[r2SCAN] Ge1 Rh1 Te1 (space group Pbca): V/N = 19.9 Å³/atom
[the Bethe-Salpeter equation for an X-ray absorption spectrum (on r2SCAN's bands)] potassium trifluoromethoxide (space group P3̄m1): X-ray absorption cross section at the first maximum of the carbon K edge from the Bethe–Salpeter equation = 24.1 Mb
[Boltzmann equation in r2SCAN] Eu1 Nb4 O8 Sr2 Te1 (space group P2₁/m), temperature: 300: mode-averaged phonon linewidth normalized by frequency at room temperature with the r2SCAN meta-GGA = 0.9 %, off-diagonal share of the lattice thermal conductivity at room temperature from r2SCAN Boltzmann transport = 2.95 %
[r2SCAN+U] Mo2 O6 Th1 (space group Pnma): largest site-resolved magnetic moment = 1.06 μ_B, net magnetization = 0.00 T, min(E_non-FM) − EFM = -2 meV per magnetic atom
[r2SCAN] Ga1 In2 S3 Si1 (space group P3̄m1): calculated EP at the smallest direct gap = 2.36 eV
[HSE06] CdAl2O4 (space group Pnma): calculated minimum direct band gap = 4.45 eV, calculated band gap with SOC = 4.44 eV
[r2SCAN] germanium monoxide(100) (space group P2₁2₁2₁): surface energy per unit area = 0.38 J m⁻²
[r2SCAN+rVV10] Ge1 Hf1 Se3 (space group Pnma): V/N = 26.0 Å³/atom
[Boltzmann equation in r2SCAN+U] iron oxyfluoride (space group P6̄m2), temperature: 300, grain: 50: mean relative phonon linewidth at room temperature (BTE, r2SCAN+U) = 2.38 %, proportion of κ_lat due to intermode phonon tunnelling at room temperature (Boltzmann transport, r²SCAN+U) = 0.88 %
[a learned potential, Reuss's bound at 300 K, on a structure that the potential relaxed and DFT didn't] B8 Co6 Ti7 (space group P6/m): Reuss-averaged bulk modulus BR at room temperature (ML potential) = 223.4 GPa
[r2SCAN] Cd1 Se2 Zn1 (space group P3m1): G = 20 GPa, elastic modulus (E) = 54 GPa
[r2SCAN] Ca1 Ga1 N3 Ti1(100) (space group Cc) (remark: may be polar): surface energy per unit area = 1.50 J m⁻²
[PBEsol, with HSE06's band energies] Ir1 K1 Te2 (space group R3̄m), carriers: electrons: electron mobility along the highest-mobility axis (full matrix elements) = 710 cm²/(V s), μn in the basal plane of a hexagonal, trigonal or tetragonal structure = 710 cm²/(V s), μe ∥ c in a uniaxial crystal = 190 cm²/(V s), n-type weighted mobility μn(md*/m0)^(3/2) = 540 cm²/(V s), momentum relaxation time τm of electrons = 91 fs, magnitude of the Seebeck coefficient at an electron concentration of 10¹⁸ cm⁻³ in that model = 430 uV/K
[r2SCAN+rVV10] Cd4 Se1 Te3 (space group Pmm2): heat of formation = -0.56 eV per atom
[r2SCAN, against HSE06's band edges] In1 P1 Si8 (space group R3m), B replacing Si: acceptor CTL w.r.t. VBM = 0.05 eV, depth of the defect's deepest level from the nearer band edge = 0.05 eV
[r2SCAN] TlPb2InSe4 (space group Cmmm), (010) surface: surface energy per unit area = 0.28 J m⁻²
[r2SCAN+D4] C2 Cl2 Hf4 N1 (space group P3̄m1): V/N = 15.1 Å³/atom
[r2SCAN] La2 O11 Ti4 (space group P6₃): theoretical density = 5.59 g/cc, cohesive energy of the solid = 6.87 eV per atom
[HSE06] ThN2 (space group Pa-3): calculated minimum direct band gap = 3.24 eV
[r2SCAN's bands fitted to HSE06's (with spin-orbit coupling)] In6 Mo1 O12 (space group R3̄), temperature: 900, bands: hse06, carriers: electrons, doping: 19: Eg of the adopted band structure in HSE06 with spin-orbit interaction = 3.74 eV
[HSE06] iron tetrafluoride (space group I4₁/a): magnetization M = 0.00 μB per atom
[HSE06 with spin-orbit coupling, on the junction's k-mesh] silver metasilicate (space group P2₁2₁2₁): calculated energy gap Eg of the crystal forming the junction (spin-orbit interaction included) = 2.01 eV
[HSE06+D3] Br1 I1 Na4 Sb2 Sn2 (space group R3m): magnetization M = 0.00 μB per atom
[PBEsol] Co1 Ni1 V2 (space group P4/mmm), wavelength: 1000, thickness: 10: colour coordinate b* = 1, chroma in the L*a*b* color space = 1, flat-surface solar absorptance = 33 %, luminous transmittance in daylight (10 nm film) = 13 %, spectral bandwidth of optical hyperbolicity = 0.00 eV, reflectivity difference ΔR between polarisations at λ = 1000 nm = 6 points
[r2SCAN+rVV10] HgGaAsS (space group Pmn21): V/N = 23.8 Å³/atom
[r2SCAN+U] Nb3 Ni4 O24 Sb4 Ta1 (space group P2): largest site-resolved magnetic moment = 1.72 μ_B, net magnetization = 0.00 T, min(E_non-FM) − EFM = -4 meV per magnetic atom
[PBEsol] Al1 Be1 Y1(101̄2) (space group P6̄m2): surface energy per unit area = 1.50 J m⁻²
[rev-vdW-DF2] As1 Ba1 Bi1 F4 Pb1 (space group P3m1): V/N = 22.9 Å³/atom
[a thermal average over PBEsol's bands (fitted to HSE06's)] Ag1 Al2 Cu1 S4 (space group I4̄2m): m*_cond (electrons, HSE06 bands) = 0.262 m₀
[HSE06] AgScTe2 (space group P63mc): magnetization M = 0.00 μB per atom
[r2SCAN] H7 In6 O14 Sn1 (space group P1): elastic modulus (E) = 162 GPa
[r2SCAN] Al4 As2 S3 (space group C2): theoretical density = 2.90 g/cc, energy relative to competing phases = 30 meV atom⁻¹, cohesive energy of the solid = 4.16 eV per atom